DFT results

1. (BF3)(PF3) in P212121, (021) surface: r²SCAN+rVV10 (remark: perhaps lowered by a distortion) surface energy 0.07 J/m2
2. (110) Li2CuSb surface in F-43m, cubic: DFT-r2SCAN surface energy 0.57 J/m2
3. (101) Sn2GeSi surface in I-42d, tetragonal: DFT-r2SCAN surface energy 0.94 J/m2
4. Sr2Mn2OSe2F2 in I4/mmm, (102) surface: DFT-r2SCAN surface energy 0.72 J/m2
5. (001) Zr2AsSe surface in P4/mmm, tetragonal: DFT-r2SCAN surface energy 0.38 J/m2
6. (11-20) La2Pd15Au2 surface in R-3m, rhombohedral: DFT-r2SCAN surface energy 1.34 J/m2
7. (0001) SiSe2 surface in P-3m1, trigonal: r²SCAN+rVV10 surface energy 0.15 J/m2
8. Cs2(NO3)Br in Pnma, (101) surface: r²SCAN+rVV10 surface energy 0.24 J/m2
9. (010) MgSc2S3 surface in Immm, orthorhombic: r²SCAN+rVV10 surface energy 0.80 J/m2
10. (310) MgBeH4 surface in I41/amd, tetragonal: r²SCAN+rVV10 surface energy 0.53 J/m2
11. Li2Ag in P6/mmm, (21-30) surface: DFT-PBEsol surface energy 0.70 J/m2
12. (101) PdPtS2 surface in Pmmm, orthorhombic: DFT-r2SCAN surface energy 0.70 J/m2
13. (150) TaW2B surface in Cmcm, orthorhombic: DFT-r2SCAN surface energy 3.87 J/m2
14. (10-10) CaCuZn4 surface in P-6m2, hexagonal: DFT-PBEsol surface energy 1.08 J/m2
15. (010) Be2ClF7 surface in Cc, monoclinic: r²SCAN+rVV10 surface energy 0.45 J/m2
16. (010) CsTlZrTe3 surface in P21/c, monoclinic: DFT-r2SCAN surface energy 0.14 J/m2
17. (100) Er3Fe2C3 surface in Pnma, orthorhombic: DFT-r2SCAN surface energy 1.46 J/m2
18. defect chalcopyrite ZnGa2Te4 in I-4, (110) surface: r²SCAN+rVV10 (remark: may be polar) surface energy 0.56 J/m2
19. (112) LiThSb2 surface in P4/nmm, tetragonal: r²SCAN+rVV10 surface energy 0.96 J/m2
20. (111) In8SnO8 surface in Fm-3m, cubic: DFT-r2SCAN surface energy 0.52 J/m2
21. (102) CaNiCuP2 surface in P4/nmm, tetragonal, spin-restricted: DFT-r2SCAN surface energy 0.90 J/m2
22. (120) Hg2PoSe surface in Pmmn, orthorhombic: r²SCAN+rVV10 (remark: perhaps lowered by a distortion) surface energy 0.06 J/m2
23. (10-1) Mo3Sb2Te3 surface in C2/m, monoclinic: r²SCAN+rVV10 surface energy 0.27 J/m2
24. (01-11) Ac2O2S surface in P-3m1, trigonal: DFT-r2SCAN surface energy 0.61 J/m2